Mg$_{3}$CdTe$_{4}$ (P$\bar{4}$3m), arsenic incorporated on the magnesium sublattice (AsMg), alloy with ordered site occupancies by HSE (remark: this charge state isn't settled) -> nearest-neighbour As–Te distance, charge state +2 2.71 Å, off-center distance of the As dopant, charge state +2 0.01 Å